Simulation summary

We ran r2SCAN+rVV10 on silicon calcium oxynitride glass (Ca/(Si+Ca) = 0.34, N/(N+O) = 0.26) (remark: a learned potential made the glass) and found that its Cahill-Pohl minimum thermal conductivity at 300 K is 1.1 W/(m K), its Cahill-Pohl minimum thermal conductivity at high temperature is 1.4 W/(m K), its longitudinal speed of sound is 6.47 km/s and its transverse speed of sound is 3.58 km/s.
We ran r2SCAN+rVV10 on amorphous Si-La-O (cation ratio Si:La = 93:7) (remark: a learned potential made the glass; the cells have voids) and found that its electronic dielectric constant is 2.22 and its static dielectric constant is 4.72.